First-principles data

* orthorhombic K5Te (No. 59): r2SCAN meta-GGA (remark: the magnetic order is undecided) net magnetic moment μ 0.1 μ_B/atom
* CsCl-type NiAl: DFT (PBEsol) electron-phonon resistivity at 300 K 6 μΩ-cm; vs experiment: resistivity 9.3 μΩ cm (300 K)
* CsBaP (Pbcn): r²SCAN+rVV10 shear modulus μ 11 GPa, E-modulus 29 GPa
* MnAlSi (P4/nmm): r²SCAN+rVV10 net magnetic moment μ 0.0 μ_B/atom